Simulation summary

perovskite SrZrO3 with 1 N for O and 1 F for O in 8 formula units, lowest arrangement found, stress-free, space group P1, pseudocubic axes a ≤ b ≤ c, single domain at 0 K and fixed strain / GGA-PBEsol (remark: not checked against measurements; the cell is polar, so this may be a frozen ferroelectric's response) / permittivity between fields of ±1 MV/cm (along a) 36.4 / polarization induced by 1 MV/cm (along a, in the stiffer sense) 3.12 μC/cm² / energy density stored at 1 MV/cm (along a, in the stiffer sense) 1.55 J/cm³ / polarization induced by 1 MV/cm (along a, in the softer sense) 3.15 μC/cm² / energy density stored at 1 MV/cm (along a, in the softer sense) 1.57 J/cm³
perovskite SrZrO3 with 1 Ta for Zr and 1 N for O in 8 formula units, lowest arrangement found, stress-free, space group P1, pseudocubic axes a ≤ b ≤ c, single domain at 0 K and fixed strain / r2SCAN+rVV10 with PBEsol's Born charges and ε∞ (remark: not checked against measurements; the cell is polar, so this may be a frozen ferroelectric's response) / permittivity between fields of ±1 MV/cm (along a) 38.2 / polarization induced by 1 MV/cm (along a, in the stiffer sense) 3.29 μC/cm² / energy density stored at 1 MV/cm (along a, in the stiffer sense) 1.63 J/cm³ / polarization induced by 1 MV/cm (along a, in the softer sense) 3.30 μC/cm² / energy density stored at 1 MV/cm (along a, in the softer sense) 1.65 J/cm³
(111)-oriented rock-salt MgO/BeO superlattice, 4/2 cation-plane sequence, zero-stress P21/m monodomain, pseudocubic convention a ≤ b ≤ c, fixed-strain response at 0 K / r2SCAN+rVV10 with PBEsol's Born charges and ε∞ (remark: not checked against measurements; r2SCAN+rVV10 misses the rise in permittivity seen in real (Be,Mg)O films) / permittivity between fields of ±1 MV/cm (normal to the layers) 8.00 / polarization induced by 1 MV/cm (normal to the layers) 0.62 μC/cm² / energy density stored at 1 MV/cm (normal to the layers) 0.31 J/cm³